First-principles data

Calculations on trigonal N5 Ta2 Ti1 V2 (space group P3m1) with r2SCAN yield a mass per unit volume of 9.950 g/cm3, an average nearest-neighbor distance of 2.124 Å, an a of 2.859 Å, a lattice parameter c of 13.71 Å and a mean distance d_avg of the 6 nearest atoms from the Ti site of 2.150 Å. With r2SCAN, we obtain for cubic La1 Mg3 (space group Pm-3m) a lowest zone-center optical phonon frequency (negative if imaginary) of 123.2 cm^-1. Calculations on HfTiSn2C4 (space group P3m1) (-3% biaxial strain in the (11-20) plane, other dimensions held) with r2SCAN (remark: without LO-TO splitting) yield a top zone-centre optical mode of 787 cm^-1. With optB88-vdW, we obtain for tetragonal Au1 Hf5 (space group P4/mmm) a near-Fermi-level density of states (DOS, window half-width ≈ 0.2 eV) of 1.063 states/eV per atom. With GW (G0W0@r2SCAN), we obtain for rhombohedral As4 In4 Se1 Zn1 (space group R3m) a theoretical band gap of 0.61 eV. Calculations on Mg2HgZnS4 (space group I-42m) with PBEsol yield a me* of 0.19 m_0. With HSE06, we obtain for orthorhombic C2 Ge3 Si6 Sn1 (space group Fmm2) a me* of 0.24 m_0. Calculations on rhombohedral perovskite BiAlO₃ (applied [1-100]–[11-20] shear of +6.75%) with r2SCAN+D3(BJ) yield a lowest zone-center optical phonon frequency (negative if imaginary) of 73.25 cm^-1, a mean clamped-ion dielectric constant of 5.523 and a directionally averaged long-wavelength refractive index of 2.350. Calculations on monoclinic Co1 I6 Sn2 (space group C2/m) (fixed CoPb₂I₆ cell) with SCAN+rVV10 yield a net magnetization of 0.33 μB per atom. Calculations on PtAl4Si (space group R-3m) with LDA yield a theoretical band gap of 0.00 eV. With mBEEF, we obtain for Cs4AuIBrCl (space group P2/m) (remark: doubtful) a hole effective mass (harmonic mean over directions) of 2.797 m_0. With MACE-MPA-0 (machine-learned potential), we obtain for HfNbC2 (space group P-6m2) a C44 of 110.4 GPa, a polycrystalline Poisson's ratio ν (Hill average) of 0.354, a polycrystalline longitudinal elastic wave velocity vl of 6.258 km/s, a transverse elastic wave velocity in the polycrystal of 2.976 km/s and a Debye temperature (elastic) of 417.1 K. With PBEsol, we obtain for monoclinic Cu2 Ga1 In1 Mg1 S5 (space group Cm) a transverse elastic wave velocity in the polycrystal of 2.551 km/s and a Debye temperature (elastic) of 313.9 K. With PBEsol, we obtain for cubic Ca3 F8 Hg1 (space group Pm-3m) a hole effective mass (harmonic mean over directions) of 2.293 m_0, a Voigt–Reuss–Hill shear modulus of 34.58 GPa, a VRH-averaged elastic modulus E of 92.07 GPa, a max. Γ phonon freq. (computed cell) of 390.2 cm^-1, an alloy formation enthalpy from the Fm-3m parent compounds CaF₂ and HgF₂ of 1.885 meV per atom and a polycrystalline Poisson's ratio ν (Hill average) of 0.331. Calculations on Cd2SnGeN4 (space group I-4) with LDA yield a volume of 13.7 A^3/atom. With MACE-MPA-0 (machine-learned potential), we obtain for monoclinic Al1 As3 In3 Sb1 (space group Pm) a polycrystalline longitudinal elastic wave velocity vl of 3.965 km/s, a transverse elastic wave velocity in the polycrystal of 2.053 km/s and a Debye temperature (elastic) of 221.6 K. With optPBE-vdW, we obtain for KRuO3 (space group P21/m) a theoretical band gap of 0.00 eV. Calculations on orthorhombic Al2 Ba1 Mg1 Si1 (space group Imm2) with PBEsol yield an electron-phonon resistivity at 300 K of 40.9 μΩ·cm. Calculations on tetragonal Au2 Zr1 (space group I4/mmm) with LDA yield a bulk modulus of 182 GPa. With PBEsol, we obtain for SrN (space group C2/m) a near-Fermi-level density of states (DOS, window half-width ≈ 0.4 eV) of 0.479 states/eV per atom. With HSE12+SOC, we obtain for tetragonal Al1 Cu2 In1 Te4 (space group I-4) a theoretical band gap of 1.54 eV. Calculations on cubic Hf1 Mn1 Rh1 Ru1 (space group F-43m) with mBEEF yield a volume of 15.2 A^3/atom. With r2SCAN, we obtain for orthorhombic Cd4 Mg1 Se1 Te4 (space group Imm2) (fixed MgZn₄SeTe₄ cell) an average nearest-neighbor distance of 2.620 Å and a mean distance d_avg of the 4 nearest atoms from the Cd site of 2.645 Å. Calculations on Ru2Ni (space group P-3m1) (+2.4% biaxial strain in the (0001) plane, other dimensions held) with TM yield a near-Fermi-level density of states (DOS, window half-width ≈ 0.2 eV) of 1.486 states/eV per atom, a mean Fermi velocity ⟨vF⟩ of 3.419 10⁵ m/s, a total energy per atom referenced to zero strain of 29.27 meV per atom and an average in-plane normal stress (+ tensile, − compressive) of 15.23 GPa.